## Ni2In-type FeNiGe, (10-10) surface, 10.4 Å slab
optB88-vdW results
remark: not the ground state
work function φ: 4.87 eV

## Sr5N2Se2 (No. 12), (110) surface, 9.2 Å slab
r²SCAN+D4 results
CBM depth below vacuum: 2.56 eV

## SrNi2In2, thin film exposing the (001) face, film thickness ~10 Å, plane indexed on the ordered lattice, Sn replacing the outermost In atoms
HSE results
calculated VBM–CBM gap: 0.00 eV

## 1T-PtS2 (No. 164), Ca_Pt center, sublattice concentration 1/9
vdW-DF3-opt1 results
remark: doubtful
substitution energy E_sub: -0.95 eV

## InAl2BP4 (No. 6)
GW (G0W0@r²SCAN) results
calculated largest gap near E_F: 1.306 eV
calculated HOMO-LUMO energy gap ΔE_HL: 1.306 eV

## primitive tetragonal YRh4B4
DFT-LDA results
DOS near E_F (about ±0.4 eV): 0.419 states/eV per atom

## Ba2Ag (No. 62)
HSE results
DOS near E_F (about ±0.4 eV): 0.957 states/eV per atom

## VPt2S3Se3 (Cm), sheet, 1 layer
HSE06+D3(BJ) results
calculated VBM–CBM gap: 1.09 eV